Calculated properties

## Al1 Hf2 Nb1 [Cmcm], (010)-oriented surface, 9.9 Å thick film
HSEsol results
calculated band-gap energy: 0.00 eV

## Mo1 Ni2 [Cmcm], (001)-oriented surface, 4.2 Å thick film
PBEsol+DMFT results
maximum long-time d-shell magnetic moment in the paramagnetic phase: 0.165 μB
largest instantaneous d-shell moment m_inst: 1.835 μB
quasi-particle mass in units of the bare band mass: 1.425

## Hg2 Mg1 Se3 [Imm2], (100)-oriented surface, 10.8 Å thick film
HSEsol results
electron affinity: 4.44 eV

## C1 Hf1 N3 Zr3 [Pm-3m], neutral Vac_N, simulation box of 32 atoms
WC results
electronic DOS in a window of about ±0.4 eV centered on the Fermi energy: 0.315 states/eV per atom